First-principles data

At the optB88-vdW//rev-vdW-DF2 level, Mo(C6H6)(CO)3* → Mo(CO)3* + C6H6* on Mo(110) (remark: this method puts whole depositions too far uphill) shows a reaction energy relative to isolated adsorbed species, without coadsorbate interactions of -0.61 eV.
At the rev-vdW-DF2 level, the Cl-transfer step from adsorbed BHCl to the Ru(0001) surface, BHCl* → BH* + Cl* (remark: not checked against measurements) shows a reaction energy relative to isolated adsorbed species, without coadsorbate interactions of -0.51 eV.
At the RPBE//r²SCAN+rVV10 level, the etch step (*O)3Si(CH3) + HCl(g) → (*O)3SiCl + CH4(g) (HCl replacing CH3) on amorphous SiO2 with 4.1 × 10¹⁴ Si-CH3 groups/cm² (Si center with bond distances of 1.62, 1.64 and 1.67 Å to O and 1.85 Å to C before reaction, 1.85 Å bond cleaved, 1.45 nm² simulation cell) (remark: not checked against measurements; may include the release of crowding strain; one patch of a glass that a learned potential made; one site of one small amorphous model) shows a ΔE_rxn with reactants and products at infinite separation of -1.00 eV, an energy of reaction from infinitely separated reactants to surface-bound products prior to desorption of -0.93 eV and an E_des of the gaseous product of -0.07 eV.
At the RPBE//rev-vdW-DF2 level, the reaction Al(iPr-amd)I2* → AlI2* + iPr-amd* on Al-terminated θ-CuAl2(001) (iPr-amd: N,N'-diisopropylacetamidinate) (remark: this method puts whole depositions too far uphill) shows a reaction energy relative to isolated adsorbed species, without coadsorbate interactions of -1.21 eV.